InSe<sub>2</sub>Tl in R3m, temperature: 300, bands: hse06, carriers: electrons, doping: 19
functional: AMSET without the carriers' screening of phonons (r2SCAN's bands fitted to HSE06's, with spin-orbit coupling)
AMSET thermopower at n = 10¹⁹ cm⁻³ and T = 300 K: -245 μV K⁻¹
n-type PF_max at 300 K calculated with AMSET: 14.0 μW/(cm K²)
peak n-type thermoelectric power factor S²σ at 300 K along the most favorable axis, from AMSET: 18.8 μW/(cm K²)
thermoelectric power factor (PF) anisotropy ratio, best/worst axis, with electron doping optimised for the best axis (AMSET, T = 300 K): 1.6
maximum figure of merit zT under electron doping at 300 K using an assumed lattice thermal conductivity: 0.30

HfNbRe₂ in Fm3̄m, cubic
functional: r2SCAN+rVV10
formation energy from the elements: -0.37 eV atom⁻¹